Task: estimate the r2SCAN result for the (001) surface of β-Sr2SiO4 (P21/c) (atoms: as cut).
Answer: semilocal ionization energy 4.04 eV and electron affinity Eea calculated with a semilocal XC functional -1.36 eV

Q: What does r2SCAN give for SrCa2F6 (I4/mmm)?
A: The shear elastic modulus is 40 GPa and the Young's modulus of elasticity is 103 GPa.

Q: What does r2SCAN+U give for SnMn7Cu8O16 (P-1)?
A: The D_calc is 5.52 g/cc, the decomposition energy (negative if stable) is 32 meV atom⁻¹ and the D(EF) is 0.11 per eV per atom.

Q: What does r2SCAN give for Zr63Mg (Im-3m) (remark: the magnetic order is undecided)?
A: The magnetic moment is 0.02 μB per atom.

Task: estimate the G0W0 from HSE06 with spin-orbit coupling result for SnIn2ZnO6 (R3) (start: HSE06).
Answer: theoretical band-gap energy 3.73 eV

Task: estimate the derived from a search for surface states (r2SCAN+rVV10) result for Sc3InS6 (R3) (remark: a learned potential puts a cut that couldn't be used 0.38 J/m² lower).
Answer: fraction of the bulk semilocal band gap retained at the surface 82 %

Task: estimate the r2SCAN result for the (001) surface of Bi7Ta3O18 (P1) (remark: perhaps lowered by a distortion).
Answer: surface energy γ 0.68 J/m²

Q: What does PBEsol give for Ga2Sm (P6/mmm)?
A: The D_calc is 7.63 g/cc, the decomposition energy (negative if stable) is -50 meV atom⁻¹ and the D(EF) is 0.41 per eV per atom.

Q: What does r2SCAN give for the Al2GaTi3(21-32) surface (P-3m1)?
A: The WF is 3.88 eV.

Task: estimate the r2SCAN, against HSE06's band edges result for interstitial H in InS (I4/mmm).
Answer: ΔE_form(H_i, q = +1) at the VBM 0.99 eV

Q: What does HSE06 give for SrAs2O6 (P-31m)?
A: The heat of formation is -1.82 eV/atom.

Q: What does r2SCAN+rVV10 give for the Pb5S2Br6(20-1) surface (C2/m)?
A: The IP is 6.23 eV.

Task: estimate the r2SCAN result for the (21-30) surface of GdNi5 (P6/mmm).
Answer: surface energy γ 2.15 J/m²

Q: What does r2SCAN give for interstitial N in V3GaC2 (P63/mmc)?
A: The binding energy (BE) of one additional N atom is -0.56 eV, the relaxation volume of one N interstitial is 5.7 Å³ and the change in the cell's net magnetic moment due to a single nitrogen interstitial is 0.00 Bohr magnetons.

Q: What does HSE06 give for SnCdCs2O4 (I-4)?
A: The theoretical band-gap energy is 3.41 eV.

Q: What does r2SCAN+rVV10 give for Bi2O5Te (Aem2)?
A: The D_calc is 7.97 g/cc, the decomposition energy (negative if stable) is -14 meV atom⁻¹ and the cohesive energy per atom is 4.06 eV/atom.
In the lab, it shows a density of 7.78 g/cm³ (smirnite, specific gravity).

Task: estimate the r2SCAN result for Pd13Te2 (P-1).
Answer: average volume per atom 15.8 Å³/atom

Task: estimate the r2SCAN result for Mg7PbAg16O32 (I-4) (no spin).
Answer: D_calc 6.68 g/cc, cohesive energy per atom 3.50 eV/atom and D(EF) 0.259 per eV per atom

Q: What does r2SCAN give for ZnTi3N (Cmcm)?
A: The D_calc is 5.48 g/cc, the decomposition energy (negative if stable) is -25 meV atom⁻¹, the cohesive energy per atom is 5.07 eV/atom and the D(EF) is 0.66 per eV per atom.

Task: estimate the r2SCAN result for NbTaC (P3m1).
Answer: elongation of the Wulff shape 1, flatness of the equilibrium crystal habit 1.03, area-weighted mean surface energy from the Wulff construction 2.75 J/m², ΔEf (5 nm particle) -0.320 eV/atom and sphericity (Wulff construction) 0.89

Task: estimate the r2SCAN+rVV10 result for RbErTe2 (R-3m).
Answer: shear elastic modulus 20 GPa and Young's modulus of elasticity 50 GPa

Task: estimate the r2SCAN result for Be2CuRh (P4/mmm).
Answer: B0 192 GPa

Task: estimate the r2SCAN result for Al2Au2Th (P4/nmm).
Answer: B0 126 GPa

Task: estimate the HSE06 result for CuSm2CsSe4 (Cmcm) (remark: 4f levels left out).
Answer: theoretical band-gap energy 1.68 eV

Q: What does a hydrogen-like model (on r2SCAN+rVV10's band mass) give for an interstitial F atom (F_i) in ordered InSb0.25As0.75 (P-43m) (remark: a hydrogen-like estimate)?
A: The EA − EV is 0.02 eV and the deepest defect transition level, from the nearer of the VBM and CBM is 0.02 eV.

Task: estimate the r2SCAN+rVV10 result for Ba15MoP48 (P1) (no spin).
Answer: average volume per atom 24.7 Å³/atom

Task: estimate the r2SCAN result for an interstitial N atom (N_i) in Mg3Si2 (P4/mbm).
Answer: relaxation volume of one N interstitial 5.7 Å³ and change in the cell's net magnetic moment due to a single nitrogen interstitial 0.00 Bohr magnetons

Q: What does r2SCANh give for Zr7GeO8Se8 (R3)?
A: The average volume per atom is 16.9 Å³/atom.

Task: estimate the a learned potential (on structures that it relaxed and DFT didn't) result for mullite-type Mn2YO5 (ion: Cu, by: interstitial, directions: 1).
Answer: Em (Cu_i, lowest-barrier path, MLIP) 1.449 eV

Task: estimate the r2SCAN result for the Ir2CeB(21-30) surface (P6_222).
Answer: surface energy γ 1.70 J/m²

Task: estimate the PBEsol result for a neutral missing Ca atom (VCa) in Zn3Ag2Ca (P6/mmm).
Answer: net moment change per monovacancy (ΔM_vac) 0.00 Bohr magnetons

Q: What does derived from HSE06, and from the study of self-trapping (r2SCAN, with the carrier's self-interaction removed), with any spin-orbit correction give for Tl2I3O9 (P-1)?
A: The theoretical bandgap with any SOC correction, minus the depth of the hole polaron level is 1.07 eV.